* monoclinic Al8Co2Rh4PtRu in P2/m: PBEsol (remark: doubtful: a label or description may not fit the structure that was computed) energy of mixing from RuRh2CoAl4 and PtRh2CoAl4 in the R-3m structure -6.893 meV/atom